hydrogen interstitial close to the amorphous ZrO2/amorphous Al2O3 interface (4.2 Å into the amorphous ZrO2 from interface 2, bonded to 1 O at charge +1, bonded to 2 Zr at charge -2) was studied in HSE06 hybrid DFT (remark: one site in one model; the H stays a proton, with its electrons on the stack's own atoms; this method missed its lab check), where its isotropic 91Zr hyperfine parameter at the most spin-polarized atom in charge state 0 equals 20.0 MHz.